Simulation summary

hexagonal Cl2Zr (space group P63/mmc, no. 194) by a calculation of masses (PBEsol's bands fitted to HSE06's, with spin-orbit coupling) → mean hole mass in HSE06 0.63 mₑ, complexity factor of the holes in HSE06 3.6, density-of-states mass of the holes in HSE06 1.50 mₑ, hole mass in HSE06, in the lightest direction 0.43 mₑ, hole mass in HSE06, in the heaviest direction 9.57 mₑ, least vertical distance from the holes' band to the next, near its edge, in HSE06 0.04 eV
rhombohedral B12Br12Cs2 (space group R-3, no. 148) by r²SCAN+rVV10 → volume 24.9 Å³/atom
cubic La3Sn (space group Pm-3n, no. 223) by r²SCAN+rVV10 → density 6.75 g/cm³, energy above competing phases 99 meV/atom, cohesive energy 4.52 eV/atom, states at Fermi level 0.82 per eV per atom
rhombohedral Be2P3Sc2 (space group R-3m, no. 166) by anisotropic Eliashberg theory in PBEsol → superconducting temperature by anisotropic Eliashberg theory 0.0 K